DFT results

| Crystal | Space group | Method | Remark | TaNiGa–NbNiGa mixing energy (F$\bar{4}$3m endmembers as reference) [meV atom⁻¹] |
|---|---|---|---|---|
| Ta3NbNi4Ga4 | P-43m | rSCAN | doubtful: it includes the strain energy of another functional's geometry | -0.199 |